First-principles data

- Sr2LaCu2GaO7 (Ima2): hybrid DFT (HSE06) calculated band gap 2.7 eV